Computed values

Q: What does r²SCAN give for indium incorporated on the germanium sublattice (In_Ge) (next to 4 Cu and 4 V) in tetragonal Cu₂VZrGe₄ [P4mm] (1 in 16)?
A: The DOS within ~0.4 eV of EF is 0.332 states/eV per atom.

Task: estimate the r²SCAN result for aluminum incorporated on the zinc sublattice (Al_Zn) in hexagonal Zn₂YBaGe₂ [P6₃/mmc] (1 in 12).
Answer: substitution energy E_sub 0.1 eV

Task: estimate the r²SCAN result for monoclinic AgCo₄NbTi₂ [P2/m] (remark: doubtful).
Answer: ΔEf -0.1 eV per atom

Task: estimate the PBEsol result for orthorhombic AlCu₂Co₃Ni₆ [Immm].
Answer: theoretical density 8.829 g/cm³, mean nearest-neighbour distance 2.459 Å, unit-cell parameter a 3.510 Å, b 6.964 Å, c lattice constant 10.51 Å and average bond length from Cu to its 12 closest atoms 2.470 Å

Q: What does PBEsol give for monoclinic Mo₄Zn₃MgO₁₆ [C2]?
A: The ΔEf is -2.0 eV per atom.

Q: What does MACE-MPA-0 (machine-learned potential) give for Sr4Sb2O [I4mm] (remark: doubtful)?
A: The C44 is 22.06 GPa, the Poisson's ratio (Voigt–Reuss–Hill average) is 0.234, the longitudinal wave speed cL in a polycrystal is 4.049 km/s, the shear sound speed (polycrystalline) is 2.386 km/s and the θD from the mean sound velocity is 250.7 K.

Q: What does PET-OMat-S (machine-learned potential) give for trigonal Ga₂Ag₂MgSr [P3̄m1]?
A: The mean atomic volume is 22 Å³ per atom.

Q: What does r²SCAN+D3(BJ) give for a neutral magnesium-site vacancy (v_Mg) (site 1 of 3) in monoclinic VMg₅O₆ [C2/m] (36-atom cell)?
A: The net spin magnetization integrated over the cell is 7 μB and the largest atomic spin magnetic moment is 1.994 μB.

Q: What does EAM (force field) give for rhombohedral NiPd₂Co [R3m]?
A: The mean atomic volume is 13 Å³ per atom.

Q: What does HSE06 give for a neutral aluminum-on-yttrium antisite (Al_Y) in B2 AlY (32-atom cell)?
A: The DOS within ~0.4 eV of EF is 0.342 states/eV per atom.

Q: What does r²SCAN give for monoclinic GaAlCu₂S₄ [C2]?
A: The mean atomic volume is 18 Å³ per atom.

Q: What does r²SCAN+D4 give for Br substituting for S (site 3 of 4) in Zn8S4Se3Te [P3m1] (1 in 12) (remark: doubtful: it includes the strain energy of another functional's geometry)?
A: The substitution energy E_sub is 2.0 eV.

Q: What does HSEsol give for the (101) surface of GdFe2B2 [I4/mmm] (6.7 Å film) (remark: doubtful: it includes the strain energy of another functional's geometry)?
A: The γ_surf is 1.6 J/m2.

Q: What does HSE06 give for La3FeGa3Ge2 [P-62m] (remark: doubtful: it includes the strain energy of another functional's geometry)?
A: The ΔEf is -0.5 eV per atom.

Task: estimate the r²SCAN result for the (110) surface of RuPt5Pd4 [P4/mmm] (7.7 Å film).
Answer: mean nearest-neighbour distance 2.678 Å, film thickness measured between the outermost atomic centers 5.924 Å and shortest interatomic contact 2.576 Å

Task: estimate the HSEsol result for tetragonal Al₂BP₂As [I4̄m2].
Answer: conduction-band effective mass 0.33 m₀

Task: estimate the PBEsol result for tetragonal BiSnInMg (110) [P4mm] (7.3 Å film).
Answer: DOS within ~0.2 eV of EF 0.566 states/eV per atom

Q: What does PBEsol give for a neutral Mg vacancy (site 1 of 3) in SrMg6Al2 [P4/mmm] (72-atom cell)?
A: The DOS within ~0.4 eV of EF is 0.464 states/eV per atom.

Task: estimate the HSE06 result for germanium incorporated on the antimony sublattice (Ge_Sb) (9-fold site) in hexagonal Co₆CaSb₄ [P6̄m2] (1 in 12).
Answer: DOS within ~0.4 eV of EF 0.208 states/eV per atom and near-EF spin polarization 31.32 %

Task: estimate the N12-SX result for the (110) surface of Hf3ZrPd2 [P4mm] (9.3 Å film).
Answer: electron work function 3.6 eV

Q: What does GW (G0W0@r²SCAN) give for a neutral Se vacancy (site 1 of 2) in Cu2ZnSiSSe3 [P1] (40-atom cell) (remark: doubtful)?
A: The theoretical widest gap in the density of states around EF is 0.890 eV.

Task: estimate the r²SCAN result for Lu substituting for Y in cubic Laves phase YCo2 [Fd-3m] (1 in 8).
Answer: DOS within ~0.4 eV of EF 0.831 states/eV per atom, near-EF spin polarization -57.52 %, net spin magnetization integrated over the cell 16.17 μB and largest atomic spin magnetic moment 1.420 μB

Q: What does HISS give for antiperovskite Co₃MgC?
A: The DOS within ~0.4 eV of EF is 0.462 states/eV per atom, the near-EF spin polarization is -81.53 % and the largest atomic spin magnetic moment is 1.959 μB.

Task: estimate the BEEF-vdW result for a neutral Co vacancy in NpCo2 [Fd-3m] (24-atom cell, Np-rich) (remark: doubtful: it includes the strain energy of another functional's geometry).
Answer: defect formation energy -0.1 eV

Q: What does r²SCAN+D4 give for a neutral aluminum-site vacancy (V_Al) (site 2 of 3) in rhombohedral Al₃In₄P₇ [R3m] (42-atom cell) (remark: doubtful: the moment doesn't fit the electron count, so bands are partly filled on this k-mesh)?
A: The net spin magnetization integrated over the cell is 0.875 μB and the largest atomic spin magnetic moment is 0.089 μB.

Task: estimate the PBEsol result for Ca2Ga3Al [Cm].
Answer: mean atomic volume 21 Å³ per atom

Task: estimate the MACE-MPA-0 (machine-learned potential) result for a neutral platinum-site vacancy (V_Pt) (site 2 of 3) in tetragonal NiPt₄Ba₂Ge₃ [P4̄m2] (30-atom cell, from the pure elements).
Answer: defect formation energy 1.2 eV

Q: What does PBEsol give for sodium incorporated on the germanium sublattice (Na_Ge) in tetragonal GaMnGe [P4/nmm] (1 in 8)?
A: The substitution energy E_sub is 2.1 eV.

Q: What does PBEsol give for a neutral arsenic-on-aluminum antisite (As_Al) (site 1 of 3) in orthorhombic Al₃Ga₂As₄Sb [Imm2] (30-atom cell, from the pure elements)?
A: The defect formation energy is 2.2 eV.

Task: estimate the HSE06 result for Pb substituting for Li in Li2VF6 [P42/mnm] (1 in 8) (remark: doubtful).
Answer: theoretical widest gap in the density of states around EF 1.469 eV

Q: What does PBEsol give for a neutral oxygen-site vacancy (V_O) (site 1 of 3) in monoclinic CrYO₄F [C2/m] (28-atom cell, from the pure elements)?
A: The defect formation energy is 3.8 eV.

Q: What does r²SCAN give for Mo substituting for Mg (site 2 of 2) in clinopyroxene MgGeO3 [C2/c] (8.33% Mo) (remark: doubtful: the moment doesn't fit the electron count, so bands are partly filled on this k-mesh)?
A: The net spin magnetization integrated over the cell is 3 μB and the largest atomic spin magnetic moment is 1.948 μB.